Simulation summary

compound, case, method, remark, common logarithm of the reaction rate in s⁻¹ per open site under 1 Torr of reactant gas at 100 °C, common logarithm of the reaction rate in s⁻¹ per open site under 1 Torr of reactant gas at 200 °C, common logarithm of the reaction rate in s⁻¹ per open site under 1 Torr of reactant gas at 300 °C, common logarithm of the reaction rate in s⁻¹ per open site under 1 Torr of reactant gas at 400 °C
"hydroxylated α-cristobalite SiO2(101) (single silanols, 4.9 OH/nm²)", "reaction Ta-O-H* + SiCl4 → Ta-O-SiCl3* + HCl (next cycle's ligand exchange; following O-H* + TaCl5 → O-TaCl4* + HCl and then O-TaCl4* + H2O → O-TaCl3(OH)* + HCl and then O-TaCl3(OH)* + H2O → O-TaCl2(OH)2* + HCl and then O-TaCl2(OH)2* + H2O → O-TaCl(OH)3* + HCl and then O-TaCl(OH)3* + H2O → O-Ta(OH)4* + HCl; the grafted Ta is bonded to one O and one OH of the surface), A_cell = 1.63 nm²", transition-state theory on RPBE//r2SCAN+rVV10, r2SCAN+rVV10 missed its lab check on barriers, -15.1, -11.7, -9.4, -7.8